[PBEsol on r2SCAN geometries] Ni interstitial in a-Si₂N₂O, charge +1, Fermi level at mid-gap, mean over cells' lowest sites (remark: not checked against measurements; a learned potential made the glass; the guest binds to a flaw of the glass in some cells): solution energy with respect to elemental bulk Ni = 2.32 eV, incorporation energy relative to an isolated Ni atom = -3.14 eV
[PW6B95-D3(BJ)//ωB97X-D3(BJ)] gas-phase ligand-exchange reaction Ga(CH₃)₃ + GeH₄ → GaH(CH₃)₂ + GeH₃CH₃ (remark: not checked against measurements): enthalpy of activation at 298 K (singlet pathway, from separated reactants) = 127.8 kJ/mol